{"formula": "cubic indium oxide", "case": "Be(In), charge 0, spin 1/2, on the In site with 6 O at a mean 2.19 Å, about C1 symmetry, nucleus: In with 6 O at 2.11 to 2.25 Å, 2.25 Å from the atom with the most spin", "xc": "HSE06 hybrid DFT", "remark": "a lower, rearranged state exists; the isotropic part lacks core polarization", "principal ¹¹⁵In hyperfine value (smallest in size) [MHz]": -59.4, "principal ¹¹⁵In hyperfine value (middle in size) [MHz]": -61.2, "principal ¹¹⁵In hyperfine value (largest in size) [MHz]": -67.2}
{"formula": "InGaZnO4", "sg": "P2/m", "case": "W on Ga's site, Ga and Zn ordered in rows, charge +2, spin 1/2, about Cs symmetry, nucleus: In with 6 O at 2.15 to 2.32 Å, 3.73 Å from the atom with the most spin", "xc": "HSE06 hybrid DFT", "remark": "sensitive to the k-mesh; the isotropic part lacks core polarization", "principal ¹¹⁵In hyperfine value (smallest in size) [MHz]": 75.2, "principal ¹¹⁵In hyperfine value (middle in size) [MHz]": 75.5, "principal ¹¹⁵In hyperfine value (largest in size) [MHz]": 87.1}
{"formula": "zinc-blende indium phosphide", "case": "In(P), charge 0, spin 1, about C3v symmetry, nucleus: In with 3 P at 2.53 to 2.56 Å and 1 In at 2.79 Å, 2.79 Å from the atom with the most spin, mean of 3 alike", "xc": "HSE06 hybrid DFT", "remark": "the isotropic part lacks core polarization", "principal ¹¹⁵In hyperfine value (smallest in size) [MHz]": 243, "principal ¹¹⁵In hyperfine value (middle in size) [MHz]": 245, "principal ¹¹⁵In hyperfine value (largest in size) [MHz]": 388}
{"formula": "monoclinic HfO2", "sg": "P21/c", "case": "In on Hf's site next to La on Hf's site, charge -1, spin 1/2, about C1 symmetry, nucleus: In with 6 O at 2.08 to 2.26 Å, part of the defect, 2.69 Å from the atom with the most spin", "xc": "HSE06 hybrid DFT", "remark": "this charge is never the stable one; the isotropic part lacks core polarization", "principal ¹¹⁵In hyperfine value (smallest in size) [MHz]": -73.4, "principal ¹¹⁵In hyperfine value (middle in size) [MHz]": -73.7, "principal ¹¹⁵In hyperfine value (largest in size) [MHz]": -80.3}